## α-cristobalite SiO2(101) with 4.9 single silanols per nm², band of the Mo-O stretch of O bonded to Mo and Si (mixed with the Si-O stretch of O bonded to Mo and Si; one mode per cell) at the reacting site before the step O-MoCl4* + N2H4 → O-MoCl3(NHNH2)* + HCl (earlier: MoCl5 binds at O-H and loses Cl as HCl), 1.6 nm² cell
rev-vdW-DF2 results
mean length of the bonds involved in the stretch: 1.803 angstrom